Calculated properties

formula; symmetry; case; theory; remark; result; expt.
Pb2TiSnO6; P4mm; point defect Bi_Sn, site fraction 1/4; GGA-PBE; -; "lattice constant a 3.904 Å; lattice constant c 9.865 Å; mean distance from the doped site to its 5 nearest neighbours 2.202 Å; change in volume per atom 2.171 %"; -
FeCo2(001) surface; I4/mmm; 5.3 Å thick; GGA-PBEsol; -; surface energy 3.04 J/m²; -
TaNbC2; P-6m2; neutral Nb vacancy, 32-atom cell, from the pure elements; MACE-MPA-0 (machine-learned potential); -; formation energy 4.44 eV; -
TiMoS4; P-6m2; point defect Cl_S (next to 3 Mo), 6.25% Cl substitution; r²SCAN+D3(BJ); -; density of states within about 0.4 eV of the Fermi level 0.231 states/eV per atom; -
Al4InAs3Sb2; Cm; -; PBEsol+D3(BJ); -; mean electron effective mass 0.36 electron masses; -
Ta4VC5(010) surface; Immm; 4.4 Å thick; GGA-PBEsol; -; work function 3.45 eV; -
Ge2SiN4; R3m; neutral Ge vacancy (6-fold site), 28-atom cell; HSE06+D3(BJ)-ATM; -; "theoretical widest gap near the Fermi level 0.386 eV; theoretical gap between filled and empty levels 0.171 eV; net spin moment of the cell 4 μB; largest spin moment on one atom 0.555 μB"; -
Ge; Ia-3; (110) surface, 7.5 Å film, hydrogen-capped; GGA-PBE; -; electron affinity 4.00 eV; -
bixbyite La2O3; -; -; vdW-DF-cx; -; formation energy -3.62 eV per atom; La2O3 (hexagonal, P-3m1): formation enthalpy -428.7 kcal/mol (298.15 K)
GeSnSi2O8; P3; -; PBE+D3; doubtful; hole mass (harmonic mean over directions) 2.352 m_e; -
Cu2InGaO4; Pmma; neutral Ga-on-Cu antisite (site 2 of 2), 32-atom cell, from the pure elements; GGA-PBE; -; formation energy 0.03 eV; -
AlBr3; C2/m; sheet, layer number N = 1; PBE+D3(BJ); -; cleavage energy 0.20 J/m²; -